Calculated properties

Compound & Space group & System & Functional & Remark & Result \\
\hline
PtBiSe & P213 & (001) surface, 12.9 Å film & MS-PBEl & - & work function 4.38 eV \\
aluminum selenide (Al$_5$Se$_8$) & F$\bar{4}$3m, #216 & (001) face, film 10.4 angstroms in thickness & TM & - & work function 5.67 eV \\
BaTiF5 & C2/c & neutral H interstitial, 42-atom cell, from the pure elements & r2SCAN+D3(BJ) & - & defect formation energy 0.98 eV \\
silver thallium chromium chloride (AgTl$_2$CrCl$_6$) & C2/m, #12 & - & r2SCAN+rVV10 & - & largest spin moment on one atom 2.826 μB \\
Hf4GeSi & P4/mcc & V substituting for Hf, 1 in 16 & optPBE-vdW & doubtful: it includes the strain energy of another functional's geometry & substitution energy 1.01 eV \\
ZrNiSi2 & Cmcm & - & HISS & - & density of states within about 0.2 eV of the Fermi level 0.148 states/eV per atom \\
Hg$_3$S$_6$Se$_2$Zn$_5$ & P3m1, #156 & Al$_{Hg}$ center (site 3 of 3), sublattice concentration 1/9 & PET-MAD-S 1.6 (machine-learned potential) & - & substitution energy -2.12 eV \\
TlCuF3 & I4/mcm & neutral Cu vacancy, 30-atom cell, from the pure elements & DFT (PBEsol) & - & defect formation energy 2.01 eV \\
CaAlSiN3 & P21 & (100) surface, 14.7 Å film & DFT (PBEsol) & - & surface energy 1.56 J/m2 \\
barium calcium sulfide (Ba$_2$CaS$_3$) & Immm, #71 & - & PET-MAD-S 1.6 (machine-learned potential) & without LO-TO splitting & top optical phonon 233 cm-1 \\
calcium lanthanum selenide (CaLa$_4$Se$_5$) & I4/m, #87 & neutral C$_{i}$ center, 30-site supercell & DFT (PBEsol) & - & density of states within about 0.4 eV of the Fermi level 0.427 states/eV per atom \\
Pt$_2$S$_2$Se$_4$Ti & P$\bar{3}$m1, #164 & Cl$_{Se}$ center (site 1 of 2), sublattice concentration 1/16 & r2SCAN+D3(BJ) & - & substitution energy 0.24 eV \\
rocksalt ErS & - & - & r2SCAN meta-GGA & not the ground state & density of states within about 0.2 eV of the Fermi level 3.398 states/eV per atom; mean Fermi velocity 0.727 10⁵ m/s; spin polarisation near the Fermi level -93.11 %; largest spin moment on one atom 2.461 μB \\
yttrium tantalum germanide (YTaGe) & P4/nmm, #129 & (100) face, film 4.0 angstroms in thickness & DFT-LDA & - & computed band gap 0.00 eV \\
Al4As6GaIn & Pm, monoclinic & neutral In on the Al site (site 2 of 4), 24 atoms per supercell & HSE06 hybrid DFT & - & computed widest gap near the Fermi level 1.847 eV; computed gap between filled and empty levels 1.847 eV \\
Al$_{4}$Fe$_{8}$U & I4/mmm & - & rVV10 & doubtful & density of states within about 0.4 eV of the Fermi level 1.071 states/eV per atom; spin polarisation near the Fermi level -12.93 %; largest spin moment on one atom 1.688 μB \\
Ge$_4$SSe$_4$Sn (11$\bar{2}$0) surface & R3m, #160 & film 7.9 angstroms in thickness & HISS & - & computed smallest direct gap 1.586 eV \\
titanium niobium aluminum nitride (TiNbAlN) & P$\bar{6}$m2, #187 & neutral Va$_{N}$ center, 32-atom cell, μ$_i$ = μ$_i$(pure element) & r2SCAN+SOC & doubtful: it includes the strain energy of another functional's geometry & defect formation energy 3.59 eV \\
cesium rubidium chromium selenide (CsRb$_2$Cr$_3$Se$_6$) & Cm, #8 & - & DFT (PBEsol) & - & shear modulus (Hill average) 27.75 GPa; Young's modulus (Hill average) 69.92 GPa; highest zone-centre vibration of the computed cell 256.1 cm⁻¹; largest spin moment on one atom 2.986 μB; energy of mixing from RbCrSe2 and CsCrSe2 in the R3m structure 3.310 meV/atom; Poisson's ratio (Hill average) 0.260 \\
Nb2RuTe4 & C2/m & (110) surface, 3.5 Å film & r2SCAN+SOC & - & density of states within about 0.2 eV of the Fermi level 1.300 states/eV per atom \\
sodium indium gallium selenide (Na$_2$InGaSe$_4$) & I$\bar{4}$, #82 & (100) face, film 16.8 angstroms in thickness & BEEF-vdW & - & computed band gap 1.42 eV \\
As$_3$B$_2$In$_2$P & Cm, #8 & - & r2SCAN meta-GGA & - & lattice constant a 13.73 Å; lattice constant b 3.754 Å; lattice constant c 6.757 Å \\
CoPdNi$_2$ intermetallic & P4/mmm, #123 & (110) face, film 5.4 angstroms in thickness & vdW-DF2 & - & density of states within about 0.2 eV of the Fermi level 1.486 states/eV per atom; spin polarisation near the Fermi level -73.92 %; largest spin moment on one atom 1.860 μB \\
tin hafnium fluoride (Sn$_2$HfF$_8$) & - & neutral Va$_{Sn}$ center in a sheet, 33-site supercell & HISS & doubtful & ionization energy 8.38 eV \\
tantalum niobium tungsten sulfide (TaNb$_2$WS$_8$) & P$\bar{6}$m2, #187 & P$_{S}$ center (site 3 of 4), sublattice concentration 1/32 & optB88-vdW & doubtful: the cells may differ in a second way, such as a distortion that only some of them made, so their differences needn't come from the stated change & density of states within about 0.4 eV of the Fermi level 0.517 states/eV per atom \\
strontium bismuth oxide (Sr$_5$Bi$_2$O$_2$) & P4/mmm, #123 & - & SCAN & - & energy of formation -1.91 eV/atom \\
manganese cobalt germanide (Mn$_2$CoGe) & P4/mmm, #123 & - & DFT (PBEsol) & - & lattice constant a 3.575 Å; lattice constant c 3.615 Å \\
hafnium niobium titanium carbide (Hf$_3$Nb$_3$TiC$_7$) & Cm, #8 & neutral Va$_{C}$ center (site 2 of 7), 42-atom cell, μ$_i$ = μ$_i$(pure element) & DFT (PBEsol) & - & defect formation energy -0.21 eV \\
Ti$_4$RuCoCu$_2$ intermetallic & P4mm, #99 & neutral Co$_{Ti}$ center (next to 1 Co, 5 Cu and 8 Ti), 32-atom cell, μ$_i$ = μ$_i$(pure element) & MACE-MPA-0 (machine-learned potential) & - & defect formation energy 0.52 eV \\
NiAs-type AlP & P6$_3$/mmc, #194 & Ir$_{Al}$ center, sublattice concentration 1/24 & r2SCAN meta-GGA & - & lattice constant a 3.605 Å; lattice constant c 5.661 Å; mean distance from the doped site to its 6 nearest neighbours 2.466 Å; change in volume per atom -0.423 % \\
Pt$_5$S$_4$Se$_3$Te$_3$ & P1, #1 & neutral Va$_{Pt}$ center (next to 2 S, 2 Se and 2 Te), 30-atom cell, μ$_i$ = μ$_i$(pure element) & rMS-RPBEl & doubtful: it includes the strain energy of another functional's geometry & defect formation energy 1.85 eV \\
CoNi$_2$Ga$_3$ intermetallic & P4/mmm, #123 & (110) face, film 8.0 angstroms in thickness & r2SCAN meta-GGA & - & work function 4.84 eV \\